Calculated properties

1. Ag₂SrSi₂ [I4/mmm, tetragonal], (111) single crystal, in-plane transport perpendicular to [11̄0], fully diffuse surface scattering (p = 0): r2SCAN + a Boltzmann size-effect model (remark: not checked against measurements; its bulk resistivity comes from a calculation that missed its lab check) square-wire resistivity at 295 K and 5 nm linewidth 30.9 uOhm cm, square-wire resistivity at 295 K and 10 nm linewidth 19.3 uOhm cm, square-wire resistivity at 295 K and 20 nm linewidth 13.4 uOhm cm